Computed values

We ran LDA on polar orthorhombic ZrO2 whose cation sites are 6.25% Y and 6.25% Gd, with 3.12% of the O sites vacant to compensate (σ = 0, Zr28Y2Gd2O62 SQS (one configuration), monodomain, direction 1 = longest axis, direction 3 = +P defined from the fluorite structure) (remark: not checked against measurements; a more distorted form of the stress-free polar phase is lower) and found that its d33 is -3.7 pm/V, its d31 is 13.2 pm/V, its d32 is -6.6 pm/V, its d15 is 3.1 pm/V, its d24 is 15.1 pm/V and its d33,f (clamped film, along c) is -1.74 pm/V. We ran HSE06-D3(BJ)//r2SCAN+rVV10 on a neutral O atom on C's site in H-covered 4H-SiC(000-1) (0.98 nm² cell) (remark: r2SCAN+rVV10 missed its lab check; includes a rearrangement of the surface) and found that its segregation energy from the fifth atomic layer to the third atomic layer (negative if favourable) is 0.13 eV. We ran PBEsol ΔSCF on r2SCAN+rVV10 geometries on a Cl atom (in ClZn; bonded to Zn) of reacted ZnCl2 (split into ClZn (on Cu) and Cl (on Cu)) on clean Cu(111) surface (1.14 nm⁻² coverage) (remark: its lab check passed, but had no case like this; other products may be lower; a charge-transfer final state, so the main line may lie higher) and found that its Cl 2p3/2 binding energy (referenced to the Fermi level, calibrated to one measured line) is 197.75 eV. When an antiparallel bilayer of ZrSe2 with its upper layer shifted 1/6 of the cell's long diagonal from AbC CbA stacking (under a vertical pressure of 2 GPa, sites lettered from the bottom, anions in capitals, AbC AcB is at 1/3) is calculated with r2SCAN+rVV10 (remark: not checked against measurements), the relative enthalpy H_rel (reference: AbC AcB stacking) is 82.85 meV per unit cell, the vertical distance between the nearest atomic planes of adjacent layers is 3.182 Å and the dipole potential step (upper vacuum relative to lower vacuum) is 21.6 mV. When wurtzite GaN doped with 16.7% Y on the cation sites (zero external stress, random alloy modelled by one Ga40Y8N48 SQS) is calculated with r²SCAN (remark: not checked against measurements), the piezoelectric coupling coefficient kt^2 is 5.0 %. We ran ωB97M-V//ωB97X-D3(BJ) on the gas-phase dissociative ionization e⁻ + Sn(iPr)(NMe2)2 → Sn(NMe2)2⁺ + iPr + 2 e⁻ (remark: not checked against measurements) and found that its thermochemical threshold at 0 K is 7.77 eV. We ran r²SCAN on an extra Tl atom in organosilicate glass (SiCOH) with CH2 as a quarter of its bridges (charge state +1, ground-state site in each structural model, averaged over models) (remark: the glass is a bond-switching model) and found that its Bader effective charge of Tl, positive for electron loss is 0.87 e and its spin moment of the whole cell (N↑ − N↓) is 0 Bohr magnetons. We ran transition-state theory on r2SCAN+rVV10 on dichlorodimethylsilane adsorbed on amorphous Al2O3 with 7.2 OH per 100 Å² of surface (1.11 nm² supercell) (remark: not checked against measurements; one patch of a glass that a learned potential made; the slab has a lower form) and found that its Arrhenius desorption activation energy of the intact molecule at 250 °C is 0.84 eV, its log10 of the pre-exponential factor for molecular desorption in s⁻¹ at 250 °C is 17.8, its base-10 logarithm of the rate constant for desorption of the intact molecule in s⁻¹ at 150 °C is 7.8, its base-10 logarithm of the rate constant for desorption of the intact molecule in s⁻¹ at 250 °C is 9.7, its base-10 logarithm of the rate constant for desorption of the intact molecule in s⁻¹ at 350 °C is 11.0 and its base-10 logarithm of the rate constant for desorption of the intact molecule in s⁻¹ at 450 °C is 11.9.